- O3 adsorbed on bare rutile GeO2(110), coverage 0.93 per nm², intact: r2SCAN+rVV10 shortest bond from adsorbate O to surface Ge 2.32 Å, largest change in O-O bond length on adsorption 0.019 Å